First-principles data

At the DFT (r2SCAN) level, a Zn atom (bonded to 4 O at 1.91 to 2.17 Å) in a-InGaZnO4 (non-defective cell, melt-quench realization 4) (remark: such values missed their lab check; a learned potential made the glass; the sign means little, as η is near 1) shows a ⁶⁷Zn quadrupole coupling C_Q (eQV_zz/h) of -19.2 MHz and a η (EFG) of 0.93.